First-principles data

GGA-PBEsol gives Cu(Fe) (site 3 of 3) in Fe₄CoNi₁₁ (P4/mmm, tetragonal) (25% Cu) a lattice parameter a of 3.486 Å, a cell length c of 13.95 Å, a ⟨d⟩ from the doped site to its 12 NNs of 2.470 Å and a ΔV/V (per-atom volumes) of -0.073 %.
HISS predicts that the (100) surface of Hf5C4N (C2/m) (14.1 Å film) has a WF of 4.21 eV.
r²SCAN gives Cs₄RhO₄ (C2/m, monoclinic) an E_form of -1.28 eV atom⁻¹.
r²SCAN predicts that I(Te) in ordered ScTe₀.₅Se₀.₅ (R3m, rhombohedral) (14.3% I) has a lattice parameter a of 3.900 Å, a cell length c of 20.74 Å, a ⟨d⟩ from the doped site to its 6 NNs of 3.069 Å and a ΔV/V (per-atom volumes) of 0.411 %.
PBEsol+DMFT gives TaMoCo₅Pt (Amm2, orthorhombic) a largest lasting magnetic moment of any d shell in the paramagnetic regime of 0.344 Bohr magnetons and a largest unscreened (instantaneous) d-shell local moment of 1.786 Bohr magnetons.
r²SCAN gives Hf2Zn3Ga (Fmmm) a near-Fermi-level density of states (DOS, window half-width ≈ 0.4 eV) of 0.401 states/eV per atom.
EV93 gives the (0 1 0) surface plane of HfPdSi₂ (Pmc2₁, orthorhombic) (7.0 Å film) a near-Fermi-level density of states (DOS, window half-width ≈ 0.2 eV) of 0.710 states/eV per atom.
GGA-PBEsol gives the (1 0 0) surface plane of LaPt₂ZnSi (P4/nmm, tetragonal) (6.3 Å film) a computed VBM–CBM gap of 0.00 eV.
r²SCAN predicts that the (112̄0) surface plane of KZnP (P6₃/mmc, hexagonal) (8.1 Å film) has an E_vac − E_CBM of 2.12 eV.
r²SCAN predicts that Cd3Zn3Se5Te (P3m1) has a lattice parameter a of 4.214 Å and a cell length c of 20.86 Å.
r²SCAN predicts that MgSc₂SnSi (Pmc2₁, orthorhombic) has an E_form of -0.61 eV atom⁻¹.
PBEsol+D3(BJ) predicts that H₆InGaN₂F₆ (Cm, monoclinic) (remark: doubtful) has a hole effective mass m_h* harmonically averaged over directions of 4.436 m_0.
vdW-DF predicts that Hf2TeSeH2I2 (Pm) (remark: doubtful: it includes the strain energy of another functional's geometry) has an alloy formation enthalpy from the R3m parent compounds HfTeHI and HfSeHI of 0.918 meV/atom.
PET-OMat-S (machine-learned potential) predicts that CdHg₄Se₃STe (C222₁, orthorhombic) has a shear modulus (VRH average) of 13.50 GPa, an aggregate Young's modulus Y (VRH) of 36.47 GPa, a maximum phonon frequency at Γ (simulation cell) of 225.7 cm^-1, an alloy formation enthalpy from the I4̄m2 parent compounds CdHg₄Se₄Te and CdHg₄S₄Te of 5.491 meV/atom, a Poisson's ratio (Hill) of 0.351 and a longitudinal sound velocity v_l (polycrystalline) of 2.890 km s⁻¹.
r²SCAN predicts that the (0 1 0) surface plane of Sc₂TiRu₃Si₃ (Amm2, orthorhombic) (17.4 Å film) has a surface energy of 2.30 J/m^2.
MACE-MPA-0 (machine-learned potential) gives neutral Al(Zr) (14-fold site) in Zr₃AlC (Cmcm, orthorhombic) (30-atom cell, from the pure elements) a formation energy E_f of 1.44 eV.
GGA-PBEsol gives ordered OsSi₀.₅Ge₀.₅ (P2₁, monoclinic) (remark: doubtful) a hole effective mass m_h* harmonically averaged over directions of 1.014 m_0.
r2SCAN+D3(BJ) gives N(P) in black phosphorus (P) (1 in 24) a substitution energy E_sub of 0.73 eV.
SCAN+rVV10 predicts that Rh substituting for Co (site 1 of 3) in UCo3 (C2/m) (1 in 27) (remark: doubtful: it includes the strain energy of another functional's geometry) has a substitution energy E_sub of -0.23 eV.
WC gives Zr(Li) (site 2 of 2) in hexagonal lithium peroxide (P6₃/mmc, hexagonal) (1 in 16) a total spin magnetic moment of the cell of 3 Bohr magnetons and a largest local spin magnetic moment μ_spin of 0.408 Bohr magnetons.
r²SCAN predicts that the (10-11) surface of Ta7Fe6 (R-3m) (4.2 Å film) has a magnetization M of 1.07 μB per atom.
r²SCAN predicts that Zr₃N₂ (Immm, orthorhombic) has a bulk elastic modulus of 192 GPa.
MACE-MPA-0 (machine-learned potential) gives the (1 1 0) surface plane of Zr₂Ta₂Rh (I4/mmm, tetragonal) (4.7 Å film) a surface energy of 1.79 J/m^2.
GGA-PBEsol gives a film with its surfaces parallel to the (010) planes of Hf₂Co₂Zn (about 10 Å thick (on the ordered crystal's own axes), with Ni for the outermost Co) a WF of 4.23 eV.